Computed values

Compound, Space group, Functional, Formation energy from the elements [eV atom⁻¹]
MnTa7Nb8S8, "P4mm, #99", vdW-DF3-opt2, -0.69